DFT results

At the HSE12s level, the (0001) surface of BaPb3 (R-3m) (22.9 Å film) shows a density of states within about 0.2 eV of the Fermi energy of 0.420 states/eV per atom.

According to DFT (PBEsol), ordered In₀.₂Al₀.₈P₀.₈As₀.₂(112̄0) (No. 160) (5.9 Å thick film) has an electron affinity of 5.1 eV.